Computed values

## La₂FeCoSi₂ [P4̄m2], (001)-plane biaxial strain: -1.5%
DFT-PBEsol results
remark: doubtful: the average over energy may be far from the value at the Fermi level itself, and can even change the other way
density of states N(E) averaged over approximately EF ± 0.2 eV: 0.488 states/eV per atom

## GeMoSi [P6̄2m], under an applied pressure of 3 GPa
DFT-PBEsol results
density of states N(E) averaged over approximately EF ± 0.2 eV: 0.635 states/eV per atom

## Ti3TaAl8 [Imm2], -2% biaxial strain in the (010) plane
vdW-DF-C09 results
density of states N(E) averaged over approximately EF ± 0.4 eV: 0.458 states/eV per atom

## SnPbSSe [Pm]
rev-vdW-DF2 results
formation energy per atom: -0.55 eV per atom

## Ru₇Rh [Amm2], strained +3.6% in shear between [001] and [100]
rSCAN results
calculated VBM–CBM gap: 0.00 eV

## HfSn3O8 [Pmmm], +4.5% biaxial strain in the (010) plane, other dimensions held
DFT-PBEsol results
⟨dNN⟩: 2.119 Å
longest center-to-vertex distance in the Sn coordination polyhedron: 2.186 Å

## Ag₂In₄Sn [I4mm], (100)-plane biaxial strain: +0.8%
DFT-PBEsol results
average volume per atom: 22.9 Å3/atom

## YCrSi₂O₇ [Cmme]
PBE+U results
largest local spin magnetic moment μ_spin: 2.890 Bohr magnetons